Task: estimate the RPBE on r2SCAN+rVV10 geometries result for a shorted capacitor of polar (Pca21) Hf0.5Zr0.5O2 (001) between Ti-ended TiN(111) electrodes (8 cation planes thick, ordered alloy, rock-salt TiN strained to fit the film, abrupt single-domain model, polarization counted from cubic fluorite, with 1/2 O added for each outermost cation at its top interface, polarized toward the top interface) (remark: not checked against measurements).
Answer: out-of-plane internal field E_int in the film (positive if parallel to the polarization) -1.8 MV/cm

Task: estimate the LDA on r2SCAN+rVV10 geometries result for an orthorhombic (Pca2_1) Hf0.5Zr0.5O2(001) ferroelectric capacitor with Mo(110) electrodes at zero bias (8 cation layers thick, ordered cation sublattice, bcc Mo matched to the film's in-plane cell, single-domain model with abrupt interfaces, polarization taken relative to cubic fluorite, Pt-substituted first electrode plane at the top interface, polarization pointing toward that interface) (remark: not checked against measurements; an electrode reconstructed).
Answer: out-of-plane internal field E_int in the film (positive if parallel to the polarization) 7.5 MV/cm